First-principles data

The point defect Ge(Ta) in TiTaN₂ [I4₁/amd] (alloy with an ordered atomic arrangement) was studied in r²SCAN (remark: not checked against measurements), where its Ge impurity formation energy, referenced to bulk Ge and bulk Ta equals 3.97 eV.
Within optB86b-vdW on r²SCAN geometries, the point defect Beᵢ in tungsten carbide (WC) [P6̄m2] (remark: not checked against measurements) is found to have a solution energy of Be relative to bulk Be of 0.76 eV.
The point defect Pᵢ in nickel (Ni) [Fm3̄m] (FM state, most stable position, P 6-fold coordinated to Ni, P chemical potential from P2(g)) was studied in PBEsol on rescaled RPBE geometries (remark: not checked against measurements), where its E_sol (no ZPE) equals 0.09 eV and its heat of solution with the ZPE correction calculated in RPBE equals 0.15 eV.
The point defect Mg(Pd) in palladium silicide (Pd₂Si) [P6̄2m] (lowest-energy inequivalent site, rich limits bounded by the elemental phases or spontaneous vacancy formation, competing compounds not considered) was studied in optB86b-vdW on r²SCAN geometries (remark: not checked against measurements), where its heat of solution of bulk magnesium at the Pd-rich limit equals 0.04 eV and its heat of solution of bulk magnesium at the Si-rich limit equals -0.97 eV.